Computed values

ordered Hf0.5Zr0.5O2 in #7, defect pair of Al replacing Zr and Y replacing Hf, polar orthorhombic phase, alternating Hf/Zr (001) layers, charge state -2
functional: r2SCAN
remark: such values missed their lab check, which had only other elements
initial-state chemical shift of the hafnium 4f binding energy for one atom 3.6 Å from the centre of the defect, referenced to the perfect lattice: -0.54 eV
initial-state chemical shift of the hafnium 4f binding energy for one atom 4.6 Å from the centre of the defect, referenced to the perfect lattice: -0.29 eV
initial-state chemical shift of the zirconium 3d binding energy for one atom 4.6 Å from the centre of the defect, referenced to the perfect lattice: -0.50 eV